Computed values

Cu(100) (clean surface), reaction MoCl5 → MoCl4* + Cl* at a full inhibitor layer of (dimethylamino)trimethylsilane (bound by SiMe3(NMe2) → SiC5H14N* + ½ H2; 2.0 per nm²), slab cell with a surface area of 1.01 nm² by r2SCAN+rVV10 (remark: an unconfirmed saddle) -> Bader charge of the reacting Cu atom at the transition state 0.14 e, Bader charge of the reacting Mo atom at the transition state 1.70 e, Bader charge of the reacting Cl atom at the transition state -0.59 e